Computed values

- free-standing 2H-MoS$_2$ monolayer with Te at the S site: r²SCAN+rVV10 most stable charge with Fermi level in mid gap 0.00 e
- rutile SnO2 (P42/mnm), As on Sn's site, charge +1, no free-carrier scattering, 1e20 defects/cm³, averaged over directions: HSE06 (partly with r²SCAN force constants) + T-matrix and Boltzmann transport (remark: the same calculation in r2SCAN missed its lab check on dopants that give free carriers; the defect's scattering is probably a little low) reduction of the lattice thermal conductivity at 300 K 14 %, added thermal resistivity at 300 K 3.5 m K/kW
- an extra K atom in hydrogenated amorphous carbon (a-C:H) with 36% H, charge +1, mean over cells: DD-PBE0 on r²SCAN geometries (remark: not checked against measurements; the glass is a bond-switching model; a lower path may be missing) barrier to migrate 10 Å from its lowest site 1.47 eV
- conversion of NH$_3$* and I* to NH$_2$* and HI* on the mixed Mo–N termination of β-Mo$_2$N(001): RPBE//rev-vdW-DF2 (remark: the program warned about an electronic state) activation barrier from the separately adsorbed reactants 2.27 eV
- bare Ru(0001), band of the C-H stretch of CH3 bonded to three Ru (one mode per cell) at the reacting site before the step Me* + H* → CH4 (earlier: CH4 dissociates at a bond to H), 1.0 nm² cell: r²SCAN+rVV10 mean length of the stretching bonds 1.106 Å, Cartesian force constant between the bond's two atoms (along the bond) 27.0 eV/Å²
- single Ag_Si defect 0.4 Å beneath the Si-terminated NbSi$_2$(10-12) surface: rev-vdW-DF2 height of Ag above the clean surface's top atoms 0.12 Å, displacement of Ag from the lattice site 0.52 Å, distance from Ag to the nearest Nb 2.87 Å, distance from Ag to the nearest Si 2.89 Å, Bader charge of Ag -0.28 e, largest displacement of a host atom 0.06 Å
- w-GaN with 12.5% Si and 4.17% compensating vacancies on the cation sublattice, cell and ions relaxed to zero stress, single Ga$_{40}$Si$_6$N$_{48}$ SQS cell: r²SCAN+rVV10 (remark: not checked against measurements) electromechanical coupling kt² 1.8 %
- rutile-phase TiO$_2$ doped substitutionally with 1 Al in place of Ti and interstitially with 1 H per 8 formula units, lowest-energy config. found, (001) film, ε$_{biaxial}$ = -2%, SG P1: DD-PBE0 on r²SCAN+rVV10 geometries (remark: not checked against measurements) theoretical band gap 3.50 eV
- breaking of the Si-O bond in a cluster model of SiO$_2$, Si(OH)$_3$-OSiH$_3$, on reaction with HF in the aqueous phase, 3 extra explicit H2O, [etchant] = 1 M, associative pathway: ωB97M-V/SMD//B3LYP-D4 (remark: this method missed its lab check; the change with temperature is unreliable) Gibbs energy barrier at 80 °C (largest rise from the reactants or any minimum reached first) 67.8 kJ/mol, log10 of the Eyring rate per bond in s⁻¹ (80 °C, 1 mol/L of etchant) 2.8
- polar orthorhombic (Pca21) ZrO2 with Sc on 6.25% of the cation sites and Ta on 6.25% of the cation sites, stress-free, one quasi-random Zr28Sc2Ta2O64 cell: r²SCAN+rVV10 (remark: not checked against measurements) mean optical permittivity 5.08
- interstitial H near the interface of Si4O5N2 on Si(001), 0.9 Å into the Si from interface 1, bonded to 1 N at charge +1, bonded to 1 Si at charge -1: HSE06 (remark: one site in one model) net spin moment (charge state 0) 1 μB, length of the H atom's shortest bond, to Si (charge state 0) 1.526 Å, intrinsic atomic orbital (IAO) charge of the H atom (charge state 0) -0.09 e, largest Hirshfeld spin of one atom, on Si (charge state 0) 0.27 μB
- clean Si0.75Ge0.25(001)-2×1, reaction AsH3(g) → AsH2* + H* (dissociative adsorption) at the two atoms of one dimer (bare Si and bare Si), 2.41 nm² cell: transition-state theory on rev-vdW-DF2//r²SCAN+rVV10 (remark: r2SCAN+rVV10 missed its lab check on barriers; one random arrangement of the alloy) log10 of the rate of crossing the barrier in s⁻¹ (from the gas at 1 Torr, per free site, 400 °C) 3.8, log10 of the rate of crossing the barrier in s⁻¹ (from the gas at 1 Torr, per free site, 600 °C) 3.5, log10 of the rate of crossing the barrier in s⁻¹ (from the gas at 1 Torr, per free site, 800 °C) 3.4, log10 of the rate of crossing the barrier in s⁻¹ (from the gas at 1 Torr, per free site, 1000 °C) 3.3, log10 of the rate constant of crossing the barrier in s⁻¹ (from the adsorbed state, 400 °C) 8.6, log10 of the rate constant of crossing the barrier in s⁻¹ (from the adsorbed state, 600 °C) 9.5